{"formula": "low-density a-InGaZnO₄ model with ρ = 5.53 g·cm⁻³", "case": "O atom (of a hydroxyl; neighbours Zn at 2.05 Å (which has 5 O), In at 2.22 Å (6 O), In at 2.25 Å (6 O); H at 0.967 Å; 0.97 Å from the defect) at interstitial H (charge +1; as a hydroxyl; nearest metals Zn at 2.6 Å, In at 2.7 Å, In at 2.8 Å, Ga at 3.2 Å and Ga at 3.2 Å)", "xc": "r²SCAN", "remark": "not checked against measurements; a learned potential made the glass; includes a lasting rearrangement of the glass; without the cell's charged background, about 0.2 eV higher per unit of positive charge; with the core hole its sign may differ", "initial-state O 1s core-level binding energy shift relative to the O average in the defect-free film [eV]": 0.78, "initial-state chemical shift of the O 1s XPS binding energy from the same atom's defect-free value [eV]": 0.87}